First-principles data

With r2SCAN meta-GGA, we obtain for a neutral K vacancy (site 1 of 2) in K3Ta2NbO9 (Cmmm) (30-atom cell) a mean outward shift of the defect site's first shell of neighbours of 0.027 Å and a largest shift of a host atom of 0.031 Å. Calculations on the (100) face of Ti4TaN4 (#87) (13.3 Å thick layer) with r2SCAN+D3(BJ)-ATM+SOC yield a computed band gap of 0.00 eV. With HSE06 hybrid DFT, we obtain for neutral H_i in Sc6ZnBi2 (#189) (pure-element reservoirs, 27-atom supercell) (remark: doubtful: it includes the strain energy of another functional's geometry) a formation energy of -0.93 eV. With WC, we obtain for the (10-10) face of Sr2Mg6Zn3 (#189) (14.7 Å thick layer) (remark: doubtful) a density of states within about 0.2 eV of the Fermi level of 0.607 states/eV per atom.